| crystal | symmetry | theory | result |
|---|---|---|---|
| monoclinic C₄H₄MnN₈O₂ | P2₁/c | r2SCAN+rVV10 shifted to the HSE06 gap | long-wavelength limit of the optical refractive index n∞ 2.15; electronic part of the relative permittivity (εel) 4.61; index of refraction n for 589 nm light 2.89; double refraction at long wavelengths 0.766; 589 nm birefringence 2.146; direct absorption edge (α = 1 μm⁻¹) 2.13 eV |
| orthorhombic CaCuO(AsO₄) | P2₁2₁2₁ | r2SCAN shifted to the HSE06 gap | calculated onset energy in excess of the band gap Eg 0.20 eV; direct absorption edge (α = 10 μm⁻¹) 2.88 eV; direct-transition absorption coefficient α(589 nm) 0.00 per μm; photovoltaic efficiency limit of a 0.5 μm film from direct optical transitions 10.2 % |
| trigonal NiAuGe₂ | P3̄m1 | DFT (r2SCAN) | volume-normalised absorption cross-section of a small spherical particle in water over 400–700 nm 16 μm²/μm³; volume-normalised absorption cross-section of a small spherical particle in water over 700–1350 nm 3.5 μm²/μm³ |
| tetragonal KCdP | P4/nmm | r2SCAN+rVV10 | conduction-band density-of-states effective mass 0.16 m_0; Nc at 300 K 1.6e+18 cm^-3; gap to the next-higher conduction band 0.08 eV; effective mass of a hole (m*h) 0.57 m_0; valence band DOS mass 2.8 m_0; effective density of states at the valence band edge at 300 K 1.2e+20 cm^-3 |